Simulation summary

amorphous HfO2 substrate with 6.7 OH sites per square nanometer bearing the surface-bound MoOCl3 and Cl fragments of a dissociated MoOCl4 molecule, reaction MoOCl3* + H2 → MoHCl3(OH)* (with further changes of bonds), surface cell area 1.19 nm² | r²SCAN+rVV10 (remark: one patch of a glass that a learned potential made; other bonds change too; the precursor's own reaction is doubtful; the reference surface relaxed to a lower form) | Bader net atomic charge of the reacting Mo at the saddle point: 2.46 e | Bader net atomic charge of the reacting O at the saddle point: -0.88 e
Heusler Ni2ZrGa, at the r2SCAN equilibrium geometry | DFT (r2SCAN) (remark: the lattice has imaginary phonons at 295 K in one or more functionals) | specific Sharvin conductance, (001) plane: 0.692 ×10¹⁵ S/m² | specific Sharvin conductance, (110) plane: 0.742 ×10¹⁵ S/m² | specific Sharvin conductance, (111) plane: 0.796 ×10¹⁵ S/m²
the gas-phase reaction In(NEtMe)3 + H2S → In(NEtMe)2(SH) + HNEtMe | transition-state theory on CCSD(T)//ωB97M-V (remark: not checked against measurements; the reactants first form a complex; the barrier from the reactants' complex may be much higher) | common logarithm of the pseudo-unimolecular rate constant in s⁻¹ at 200 °C with the co-reactant at 100 Pa: 4.7 | common logarithm of the pseudo-unimolecular rate constant in s⁻¹ at 300 °C with the co-reactant at 100 Pa: 4.2 | common logarithm of the pseudo-unimolecular rate constant in s⁻¹ at 400 °C with the co-reactant at 100 Pa: 3.8
B2 rhodium aluminide | DFT (r2SCAN) | unit-cell edge length a: 2.9785 angstrom [measured: a = 2.98 Å (CsCl type)]